DFT results

* ordered AlP0.2As0.8 (space group R3m), under biaxial strain of +1% in the (0001) plane: PET-OMat-S (machine-learned potential) volume 23.3 Å³/atom
* Cs4GaTaCl12 (space group R-3m): SevenNet-0 (machine-learned potential) enthalpy of formation -1.72 eV/atom